Simulation summary

Within PBE0-D3(BJ)//ωB97X-D3(BJ), gaseous W(CO)5(thf) (name: pentacarbonyl(tetrahydrofuran)tungsten) (remark: not checked against measurements) is found to have an ionisation energy (vertical) of 7.45 eV, an ionization energy (adiabatic) of 7.27 eV, a vertical EA of 0.57 eV, an adiabatic electron affinity EA_ad (anion fragments into a weakly bound complex) of 1.28 eV and a vertical photodetachment energy of the anion (loosely associated fragments) of 2.55 eV.

Within DFT (r2SCAN), HfO2 (polar orthorhombic, No. 29) doped with Ba and W on 6.25% and 6.25% of the cation sites respectively (zero external stress, one Hf28Ba2W2O64 SQS supercell, one domain, index 1 for the long axis and 3 for the polar axis, pointing along P relative to fluorite) (remark: not checked against measurements) is found to have an elastic tensor component C44 of 76 GPa, an elastic tensor component C55 of 55 GPa and an elastic tensor component C66 of 87 GPa.

As on Ge's site next to F on O's site in rutile GeO2 (P42/mnm) (charge +1, spin 1/2, about Cs symmetry, nucleus: O with 1 As at 1.78 Å and 2 Ge at 1.93 to 1.95 Å, 1.78 Å from the atom with the most spin) was studied in PBEsol on HSE06 geometries (remark: this charge is never the stable one), where its isotropic hyperfine interaction with the oxygen-17 nucleus equals -27.3 MHz, its ¹⁷O dipolar hyperfine coupling T (A∥ = a_iso + 2T) equals -5.31 MHz, its oxygen-17 quadrupole coupling constant (QCC) equals 8.15 MHz and its atomic spin population (Voronoi partitioning) equals 0.030 electrons.

Within rev-vdW-DF2, SiH3SiH2SiH2 adsorbed on Si-terminated IrSi(011) (axes b < a < c) precovered with 7.6 Si per nm² (1.57 nm² cell) is found to have a q_ads (Bader) of 0.07 e, a change in work function due to adsorption of -0.07 eV and a top harmonic vibrational frequency of the adsorbed species of 2143 cm⁻¹.

Within hybrid DFT (HSE06), interstitial Br in BN (F-43m) (in the lowest form on its migration path) (remark: a rival form or path lies close; not checked against measurements) is found to have a relaxation volume for q = -1, EF at the VBM of 27.9 Å³ and a relaxation volume ΔV_rel of the -1 charge state, Fermi energy at the conduction band edge of 27.4 Å³.

Within PBE0-D3(BJ)/SMD//B3LYP-D4, aqueous-phase acid hydrolysis by H3O⁺ of the Si–O linkage in aluminum silicate modeled as the cluster Si(OH)3-OAl(OH)2(H2O) (plus 3 explicit H2O, etchant conc. 1 M, proceeding associatively) (remark: this method missed its lab check; includes the metal's uptake of water; the metal may hold too few waters; forms with a further bridge, which can be much lower, were left out) is found to have a ΔG(separated reactants → product complex) at 25 °C of 7.0 kJ mol⁻¹.

Within r2SCAN-D4//ωB97X-D3(BJ), the gas-phase ion-pair formation e⁻ + Hf(NMe2)3(OSiH3) → Hf(NMe2)3⁺ + SiH3O⁻ + e⁻ (remark: not checked against measurements) is found to have a minimum energy thermochemically required for the reaction at 0 K of 8.12 eV.

acetic acid adsorbed on bare Cu(110) (coverage 0.93 per nm², intact) was studied in r2SCAN+rVV10 (remark: this method missed its lab check), where its E_ads (negative for stable adsorption) equals -0.93 eV.

Within DFT (LDA), a bilayer of WSSe (Se-W-S from the bottom) on WSSe (S-W-Se from the bottom) sliding from AbA BcB to AbA CaC stacking (under a normal load of 2 GPa, stacking sequence read from the bottom, uppercase = anion) (remark: not checked against measurements) is found to have a γDW (shear, Frenkel-Kontorova) of 1.385 eV/nm, a line energy of a tensile domain wall in the Frenkel-Kontorova model of 2.173 eV/nm and a domain wall width w_tensile (FK model) of 4.76 nm.

Within DD-PBE0 + transition-state theory with r2SCAN prefactors, H interstitial in 3:1:2 (In:W:Zn) amorphous In-W-Zn oxide (sample #5, 155 atoms) (remark: a learned potential made the glass; the activation energy is too high, to judge by measurements on In-Ga-Zn oxides) is found to have a log10 of the defect diffusion coefficient in cm²/s at 100 °C, with the Fermi level at the CBM and trapping at charge -1 of -38.2, a log10 of the defect diffusion coefficient in cm²/s at 200 °C, with the Fermi level at the CBM and trapping at charge -1 of -30.4, a log10 of the defect diffusion coefficient in cm²/s at 300 °C, with the Fermi level at the CBM and trapping at charge -1 of -25.3 and a log10 of the defect diffusion coefficient in cm²/s at 400 °C, with the Fermi level at the CBM and trapping at charge -1 of -21.7.

Within RPBE on r2SCAN geometries, vacancy-mediated vanadium diffusion in tungsten disilicide (I4/mmm) (substitutional on the W site, paired with V_W) (remark: not checked against measurements; may not be converged with the cell's size) is found to have a solute–vacancy binding energy (positive = attractive) of -0.03 eV.

Within HISS, the point defect Os_In in ZB indium phosphide (total spin moment of 0 μB in the +1 charge state and 1 μB in the 0 charge state) (remark: such values missed their lab check) is found to have an Eem^vert (e⁻ capture, initial q = +1) of 0.41 eV, a vertical excitation energy from the defect level to the CBM, initial charge state 0 of 0.83 eV, a classical (Franck-Condon) emission energy for radiative hole capture at charge 0 of 0.90 eV and a vertical photoionisation energy for hole release from charge state +1 of 1.31 eV.